First-principles data

[r²SCAN+SOC] tetragonal In6GaBi (P4/mmm, tetragonal), Pb_In (next to 4 Ga and 8 In), 1-in-24 replacement (remark: doubtful): substitution energy E_sub = 0.21 eV
[BEEF-vdW] Hf4NbC2N3 (Cm), Si substituting for C (site 1 of 2), 1 in 6 (remark: doubtful: it includes the strain energy of another functional's geometry): substitution energy E_sub = 3.99 eV